First-principles data

crystal & space group & case & method & result \\
\hline
Si$_7$C & P$\bar{4}$3m, No. 215 & - & PET-OMat-S (machine-learned potential) & energy of mixing from C and Si in the Fd-3m structure 160.1 meV/atom \\
Zr2NbN3 & P-3m1 & (10-10) surface, 8.3 Å film & DFT-PBEsol & surface energy 2.74 J/m2 \\
MgYAg & P31m & Ca substituting for Y, 1 in 9 & DFT-r2SCAN & substitution energy 0.20 eV \\
ScGaGeSiO$_7$ & P1, No. 1 & tin incorporated on the germanium sublattice, 1 in 4 & DFT-r2SCAN & lattice constant a 4.832 Å; lattice constant b 5.195 Å; lattice constant c 5.359 Å; mean distance from the doped site to its 4 nearest neighbours 1.985 Å; change in volume per atom 2.350 % \\